DFT results

L12-ordered Fe3Pt, vanadium on the Fe site, substituted fraction x = 1/24; r2SCAN (remark: doubtful: it includes the strain energy of another functional's geometry); substitution energy: -0.45 eV
CaAgZn4 in F-43m, No. 216, Zr on the Ca site, substituted fraction x = 1/4; PBEsol (remark: doubtful); substitution energy: 0.31 eV